Calculated properties

Formula	Case	Method	Shortest distance from the molecule's Cl to the surface's Co [Å]	Shortest distance from the molecule's Mo to the surface's Co [Å]	Height of the precursor's Mo above the undisturbed layer's top heavy atom [Å]	Net Bader charge of the adsorbed molecule [e]
bare (0001) face of cobalt	MoCl5 adsorbed on a full inhibitor layer of trimethoxy(propyl)silane (bound by Si(nPr)(OMe)3 → SiC6H15O3* + ½ H2; 1.4 per nm²), less one molecule per cell,, supercell area of 1.47 nm²	r2SCAN+rVV10	2.36	2.57	-1.8	-1.59